Formula & Space group & Case & Method & Remark & Result \\
\hline
triclinic Mg2Sn2SbPAs2 & P1, triclinic & 1 + 1 superlattice & MS-B86bl & - & directionally averaged hole effective mass (harmonic mean) 0.179 m0 \\
SnHgSe2 & - & sheet, two layers, parallel, Se over Sn & HSE06+D3(BJ) & - & calculated direct band gap 0.367 eV \\
rhombohedral Mg2CoCd3 & R-3m, rhombohedral & - & DFT (PBEsol) & - & heat of formation 0.06 eV/atom \\
tetragonal NdYGa4Sb2 & P4/mmm, tetragonal & 2 + 2 superlattice & DFT (PBEsol) & doubtful: the cells may be in different spin or electronic states, so their differences needn't come from the stated change & heat of formation -0.56 eV/atom \\
monoclinic LiTlBr2Cl2 & P2_1/m, monoclinic & 2 + 2 superlattice & rev-vdW-DF2 & - & avg. distance from Cl to its 3 NNs 2.620 Å; avg. distance from Br to its 3 NNs 2.801 Å \\
monoclinic CaMgTaN3 & C2, monoclinic & - & DFT (PBEsol) & - & atomic volume 13.8 Å3/atom \\
cubic Nb3Rh & Pm-3n, cubic & - & DFT (PBEsol) & - & heat of formation -0.28 eV/atom \\
cubic NbAlCo4 & F-43m, cubic & 1 + 1 superlattice & DFT-LDA & - & calculated bandgap 0.00 eV \\
tetragonal Sc4Hf2TlIn & P4/mmm, tetragonal & 1 + 1 superlattice & r2SCAN meta-GGA & - & density ρ 7.752 g/cc; average distance from each atom to its closest neighbor 3.124 Å; lattice constant a 3.312 Å; c lattice constant 16.72 Å; avg. distance from In to its 12 NNs 3.174 Å; avg. distance from Tl to its 12 NNs 3.181 Å \\
tetragonal Co3Pt & I4/mmm, tetragonal & - & DFT (PBEsol) & - & density of states within about 0.4 eV of the Fermi energy 1.160 states/eV per atom; spin polarisation near the Fermi level -54.85 %; maximum local spin moment 1.701 μ_B; element-resolved orbital moment for the most magnetic element 0.067 μ_B; shear modulus (VRH average) 108.7 GPa; Hill-averaged Young's modulus 283.7 GPa \\
tetragonal NbAl & I4_1/amd, tetragonal & - & r2SCAN meta-GGA & - & density ρ 5.888 g/cc; average distance from each atom to its closest neighbor 2.558 Å; lattice constant a 3.670 Å; c lattice constant 20.08 Å; avg. distance from Al to its 9 NNs 2.704 Å \\
orthorhombic MnIr5 & Cmmm, orthorhombic & - & DFT (PBEsol) & - & atomic volume 13.6 Å3/atom \\